DFT results

Calculations on a film with its surfaces parallel to the (100) planes of HfGe2BiO8 (~10 Å thick, outermost O replaced by Se) with HSE06 yield a computed bandgap of 0.00 eV.